otherwise H-covered 4H-SiC(11-20), reaction SiH2(g) + CH3* → CH2(SiH3)* (insertion in a surface bond) at a surface Si atom, a neighbouring C bears H, 1.07 nm² cell | r²SCAN+rVV10 (remark: charges from the smooth valence density) | AIM charge of the reacting C atom in the transition structure: -0.93 e | AIM charge of the reacting H atom in the transition structure: -0.34 e | AIM charge of the reacting Si atom in the transition structure: 1.73 e